amorphous Hf80Y12Sr8 oxynitride with 6% N | r²SCAN+rVV10 (remark: a learned potential made the glass) | average Z*(Hf): 4.82 e | average Z*(N): -3.04 e | average Z*(O): -2.48 e | average Z*(Sr): 2.66 e | average Z*(Y): 3.93 e
a-Si0.85Ba0.15OxNy (N/(N+O) = 0.52) | r²SCAN+rVV10 (remark: a learned potential made the glass) | average Z*(Ba): 2.67 e | average Z*(N): -2.21 e | average Z*(O): -1.90 e | average Z*(Si): 3.08 e
a-Hf0.6Y0.34Nb0.06O1.86 | r²SCAN+rVV10 (remark: a learned potential made the glass) | average Z*(Hf): 4.89 e | average Z*(Nb): 5.54 e | average Z*(O): -2.47 e | average Z*(Y): 3.90 e
amorphous Si52N25C23 at 2.590 g/cm³ | r²SCAN+rVV10 (remark: a learned potential made the glass) | average Z*(C): -2.58 e | average Z*(N): -2.91 e | average Z*(Si): 2.55 e